Compound & Space group & Case & Theory & Remark & Result \\
\hline
TaNb3N4 & Imm2 & (100) surface, 7.3 Å film & DFT-LDA & - & DOS within ~0.2 eV of E_F 0.555 states/eV per atom \\
Cu & - & (111) film, about 8 Å thick, with Pd for the outermost Cu & DFT (r2SCAN) & - & DOS within ~0.2 eV of E_F 0.416 states/eV per atom \\
B20 GaPt & - & (110) slab, 3.5 Å film & DFT (PBE) & - & DOS within ~0.2 eV of E_F 0.531 states/eV per atom \\
orthorhombic FeTaP & Pnma & (010) slab, 5.3 Å film & DFT-LDA & doubtful & DOS within ~0.2 eV of E_F 0.905 states/eV per atom \\
Ti3NbN4 & P4/mmm & (110) surface, 10.8 Å film & DFT (PBE) & - & DOS within ~0.2 eV of E_F 0.431 states/eV per atom \\
orthorhombic SnCa & Cmcm & (100) slab, 9.6 Å film & DFT (PBE) & - & DOS within ~0.2 eV of E_F 0.753 states/eV per atom \\
trigonal MoTiC & P3m1 & (11-20) slab, 7.5 Å film & DFT (PBEsol) & - & DOS within ~0.2 eV of E_F 0.797 states/eV per atom \\
orthorhombic W₃Ta & Cmmm & (010) slab, 9.0 Å film & DFT (PBEsol) & - & DOS within ~0.2 eV of E_F 0.686 states/eV per atom \\
monoclinic Al₃Ga & P2₁/m & (100) slab, 6.6 Å film & PBEsol+D3(BJ) & - & DOS within ~0.2 eV of E_F 0.415 states/eV per atom \\
trigonal Ga₂NP & P3m1 & - & RPBE & - & DOS within ~0.2 eV of E_F 0.075 states/eV per atom \\
WCoSi & Pnma & (100) surface, 9.0 Å film & DFT (PBEsol) & - & DOS within ~0.2 eV of E_F 0.934 states/eV per atom \\
orthorhombic MoW₂Ge₂Si₄ & Imm2 & (010) slab, 19.6 Å film & DFT (PBE) & - & DOS within ~0.2 eV of E_F 0.402 states/eV per atom \\
orthorhombic NbVSe₄ & Cmmm & (100) slab, 13.0 Å film & DFT-LDA & - & DOS within ~0.2 eV of E_F 0.792 states/eV per atom; degree of spin polarisation around E_F 2.85 %; maximum spin magnetic moment on a single atom 0.462 μ_B \\
monoclinic Al₆MoTi & C2/m & (010) slab, 9.5 Å film & rev-vdW-DF2 & - & DOS within ~0.2 eV of E_F 0.549 states/eV per atom \\
monoclinic Bi₂Sn₂Ni₃ & C2/m & (110) slab, 3.9 Å film & DFT-LDA & - & DOS within ~0.2 eV of E_F 0.707 states/eV per atom \\
TiCo & Pm-3m & (110) surface, 8.3 Å film & DFT (r2SCAN) & doubtful & DOS within ~0.2 eV of E_F 0.563 states/eV per atom; degree of spin polarisation around E_F 26.98 %; maximum spin magnetic moment on a single atom 1.204 μ_B \\